DFT results

At the vdW-DF-cx level, RuV in Imma, orthorhombic (remark: doubtful: it includes the strain energy of another functional's geometry) shows a formation energy of -0.23 eV/atom.
According to WC, Bi$_2$Ge$_2$Se$_7$ in C2/m, monoclinic has a volume of 29.4 Å³/atom.